formula & symmetry & system & method & remark & highest zone-center phonon frequency [cm⁻¹] \\
\hline
HfS$_{2}$ & - & two-dimensional crystal, -1.5% biaxial strain in its plane & DFT (PBEsol) & without LO-TO splitting & 338 \\
Ga$_{2}$PAs & R3m & on the lattice of In2PAs & PET-OMat-S (machine-learned potential) & without LO-TO splitting & 255 \\